Simulation summary

| Formula | Symmetry | Case | Functional | Remark | Result |
|---|---|---|---|---|---|
| Mn2FeAl | P4/mmm | on the lattice of Mn2FeGa | HSE06 hybrid DFT | doubtful: it relaxed to a cell whose proportions differ from the given one's by over 8% | lowest Γ-point phonon frequency excluding acoustic modes (imaginary reported as negative) 182.2 cm⁻¹ |
| TaAuAl | P4/nmm | - | BLYP | doubtful: it includes the strain energy of another functional's geometry | formation energy from the elements -0.26 eV per atom |
| Ga5P3AsSb | R3m | - | r2SCAN meta-GGA | - | average volume per atom 22.4 Å³ per atom |
| Mg4BeSe2Te3 | Imm2 | - | DFT (PBEsol) | without LO-TO splitting | top zone-centre optical mode 449 cm⁻¹ |
| Ti2SnO6 | P-31m | - | HSE06+BSE | - | binding energy Eb of the lowest-energy direct exciton 0.455 eV; refractive index at 589 nm including excitonic effects 2.447 |
| TiPtNi2 | P4/mmm | - | SOGGA | - | formation energy from the elements -0.68 eV per atom |
| IrTeBr | P3m1 | on the lattice of IrTeCl | r2SCAN+D3(BJ) | - | avg. NN distance rNN 2.591 Å; mean distance d_avg of the 3 nearest atoms from the Br site 2.661 Å |
| BaZnBO3F | P-6 | +3% biaxial strain in the (11-20) plane, other dimensions held | HSE06+BSE | - | refractive index at 589 nm including excitonic effects 1.793 |
| Sc3Sn | P6_3/mmc | - | PET-OMat-S (machine-learned potential) | without LO-TO splitting | top zone-centre optical mode 238 cm⁻¹ |
| Fe5Li | P4/mmm | - | HSEsol | - | total magnetic moment per atom 2.44 μ_B/atom |
| KN3 | R-3m | - | SG4 | doubtful | electron band mass 1.26 m0 |
| InAl2N3 | P-3m1 | at 12 GPa | HSE06 hybrid DFT | - | calculated energy band gap 4.20 eV |